Computed values

With RPBE, we obtain for the (001) surface of SrZnAl (C2/m) an adsorption energy of atomic hydrogen at the GGA-RPBE level of -0.34 eV, an adsorption energy of atomic nitrogen at the GGA-RPBE level of -0.83 eV and a RPBE adsorption energy difference E_ads(H) − E_ads(N) of 0.48 eV.
With RPBE, we obtain for the (201) surface of Ni3O4 (Cmmm) an adsorption energy of atomic hydrogen at the GGA-RPBE level of -1.05 eV, an adsorption energy of CH3 calculated with the RPBE functional of 1.13 eV and a RPBE adsorption energy difference ΔE_H − ΔE_CH3 of -2.18 eV.
With RPBE, we obtain for the (131) surface of naldrettite (Pd2Sb) an adsorption energy of atomic hydrogen at the GGA-RPBE level of -0.31 eV, an adsorption energy of atomic oxygen at the GGA-RPBE level of 1.64 eV and a RPBE adsorption energy difference E_ads(H) − E_ads(O) of -1.95 eV.
Calculations on the (100) surface of V6NiSi (Pm-3) with RPBE yield an adsorption energy of atomic hydrogen at the GGA-RPBE level of -0.77 eV, an adsorption energy of atomic sulfur at the GGA-RPBE level of -2.973 eV and a RPBE adsorption energy difference E_ads(H) − E_ads(S) of 2.20 eV.
Calculations on the (112) surface of TbNi2Sb2 (P4/nmm) with RPBE yield an adsorption energy of atomic hydrogen at the GGA-RPBE level of -0.41 eV, an adsorption energy of CO calculated with the RPBE functional of -1.34 eV and a RPBE adsorption energy difference ΔE_H − ΔE_CO of 0.93 eV.
With RPBE, we obtain for the (210) surface of ScRhAl (Pnma) an adsorption energy of atomic hydrogen at the GGA-RPBE level of -0.438 eV, an adsorption energy of CO calculated with the RPBE functional of -1.38 eV and a RPBE adsorption energy difference ΔE_H − ΔE_CO of 0.95 eV.
Calculations on the (001) surface of SrRuB (P4/nmm) with RPBE yield an adsorption energy of atomic hydrogen at the GGA-RPBE level of -0.498 eV, an adsorption energy of CO calculated with the RPBE functional of -1.13 eV and a RPBE adsorption energy difference ΔE_H − ΔE_CO of 0.63 eV.
Calculations on the (100) surface of Zr3Fe4Si4 (Immm) (slab: large) with RPBE yield an adsorption energy of atomic hydrogen at the GGA-RPBE level of -1.018 eV.
Calculations on the (11-2) surface of TaNb5C4 (C2/m) with RPBE yield an adsorption energy of atomic hydrogen at the GGA-RPBE level of -1.00 eV, an adsorption energy of OH calculated with the RPBE functional of -1.798 eV and a RPBE adsorption energy difference ΔE_H − ΔE_OH of 0.80 eV.
With RPBE, we obtain for Cu2InSe3 (Cc) (remark: −0.11 eV on another face) an adsorption energy of atomic hydrogen at the GGA-RPBE level of -0.50 eV.
Calculations on the (310) surface of Ni3Ge4 (C2/m) with RPBE yield an adsorption energy of atomic hydrogen at the GGA-RPBE level of 0.09 eV, an adsorption energy of atomic oxygen at the GGA-RPBE level of 0.47 eV and a RPBE adsorption energy difference E_ads(H) − E_ads(O) of -0.38 eV.
With RPBE, we obtain for the (31-1) surface of Hf4BN2 (C2/m) (slab: large) an adsorption energy of atomic hydrogen at the GGA-RPBE level of -0.65 eV, an adsorption energy of atomic chlorine at the GGA-RPBE level of -2.17 eV and a RPBE adsorption energy difference E_ads(H) − E_ads(Cl) of 1.52 eV.
With RPBE, we obtain for the (010) surface of FePd5 (Cmmm) an adsorption energy of atomic hydrogen at the GGA-RPBE level of -0.30 eV, an adsorption energy of atomic sulfur at the GGA-RPBE level of -1.543 eV and a RPBE adsorption energy difference E_ads(H) − E_ads(S) of 1.25 eV.
With RPBE, we obtain for ScNi2Sb2 (P4/nmm) (remark: −0.34 eV on another face) an adsorption energy of atomic hydrogen at the GGA-RPBE level of -0.60 eV.
With RPBE, we obtain for the (100) surface of Cu2SnSeS2 (Cmc2_1) (remark: relaxed again to a volume 9% larger than its try's) an adsorption energy of atomic hydrogen at the GGA-RPBE level of 0.09 eV.
Calculations on the (110) surface of TiTaRu2 (Fm-3m) with RPBE yield an adsorption energy of atomic hydrogen at the GGA-RPBE level of -0.75 eV, an adsorption energy of OH calculated with the RPBE functional of -1.364 eV and a RPBE adsorption energy difference ΔE_H − ΔE_OH of 0.62 eV.
With RPBE, we obtain for the (110) surface of La4Ir6O19 (I23) an adsorption energy of atomic hydrogen at the GGA-RPBE level of -1.08 eV, an adsorption energy of CH3 calculated with the RPBE functional of 0.24 eV and a RPBE adsorption energy difference ΔE_H − ΔE_CH3 of -1.33 eV.
Calculations on the (104) surface of Zr5Hg3 (P4/mmm) (slab: large) with RPBE yield an adsorption energy of atomic hydrogen at the GGA-RPBE level of -1.01 eV.
Calculations on CaCu2Si2 (I4/mmm) with RPBE yield an adsorption energy of atomic hydrogen at the GGA-RPBE level of -0.354 eV, an adsorption energy of CO calculated with the RPBE functional of -0.48 eV and a RPBE adsorption energy difference ΔE_H − ΔE_CO of 0.12 eV.
With RPBE, we obtain for the (100) surface of SrPd2Zn3 (Cmcm) an adsorption energy of atomic hydrogen at the GGA-RPBE level of -0.01 eV.
Calculations on the (130) surface of Ti4SiN2 (Cmcm) with RPBE yield an adsorption energy of atomic hydrogen at the GGA-RPBE level of -1.10 eV.
Calculations on the (010) surface of Fe3Pt13 (Amm2) with RPBE yield an adsorption energy of atomic hydrogen at the GGA-RPBE level of -0.48 eV.
With RPBE, we obtain for the (001) surface of Y5AgTe4 (I4/m) an adsorption energy of atomic hydrogen at the GGA-RPBE level of -0.34 eV.
With RPBE, we obtain for LaMg6Ge2 (P-3m1) (remark: −0.48 eV on another face) an adsorption energy of atomic hydrogen at the GGA-RPBE level of -0.14 eV.
With RPBE, we obtain for the (0001) surface of TiV3C2As2 (P3m1) an adsorption energy of atomic hydrogen at the GGA-RPBE level of -0.61 eV.
With RPBE, we obtain for the (100) surface of HfZr4N (C2/c) an adsorption energy of atomic hydrogen at the GGA-RPBE level of -1.036 eV.
With RPBE, we obtain for the (001) surface of Ba3ScSb3 (P21/c) an adsorption energy of atomic hydrogen at the GGA-RPBE level of 0.61 eV, an adsorption energy of OH calculated with the RPBE functional of -0.86 eV and a RPBE adsorption energy difference ΔE_H − ΔE_OH of 1.47 eV.
With RPBE, we obtain for the (010) surface of Sc2Hf3N4 (C2/m) (slab: large) an adsorption energy of atomic hydrogen at the GGA-RPBE level of -0.44 eV.
Calculations on BeGeSb2 (I-42d) with RPBE (remark: +0.26 eV on another face) yield an adsorption energy of atomic hydrogen at the GGA-RPBE level of -0.12 eV.
Calculations on the (0001) surface of LiGdCu2As2 (P-3m1) with RPBE yield an adsorption energy of atomic hydrogen at the GGA-RPBE level of 0.32 eV, an adsorption energy of atomic sulfur at the GGA-RPBE level of -0.30 eV and a RPBE adsorption energy difference E_ads(H) − E_ads(S) of 0.62 eV.
With RPBE, we obtain for the (103) surface of MgIn2 (I4/mmm) (remark: relaxed again to a volume 9% larger than its try's) an adsorption energy of atomic hydrogen at the GGA-RPBE level of 0.21 eV.
With RPBE, we obtain for the (0001) surface of NaPd3B (P6/mmm) an adsorption energy of atomic hydrogen at the GGA-RPBE level of -0.40 eV.